DFT results

We ran HSEsol on an isolated sheet of HfSe4Zr and found that its conduction band minimum below the vacuum level is 5.02 eV.
We ran DFT-LDA on an isolated sheet of BrNZn2 (biaxial in-plane strain ε = +1%) and found that its conduction band minimum below the vacuum level is 3.24 eV.
We ran HSE on an isolated sheet of AlN (aluminium nitride) and found that its conduction band minimum below the vacuum level is 2.12 eV.
When a sheet of WSeTe (-2.4% biaxial strain in its plane) is calculated with GGA-PBE, the conduction band minimum below the vacuum level is 3.37 eV.
When an isolated sheet of BSb (boron antimonide) is calculated with GGA-PBE, the conduction band minimum below the vacuum level is 4.18 eV.
When an isolated sheet of NiBr2 (nickel dibromide) is calculated with GGA-PBEsol, the conduction band minimum below the vacuum level is 5.17 eV.
When a sheet of Sc2SeTe2 (+2.4% uniaxial strain in its plane, at right angles to a shortest lattice vector) is calculated with GGA-PBEsol, the conduction band minimum below the vacuum level is 4.77 eV.
We ran GGA-PBEsol on a sheet of GaSe (-2% biaxial strain in its plane) and found that its conduction band minimum below the vacuum level is 3.45 eV.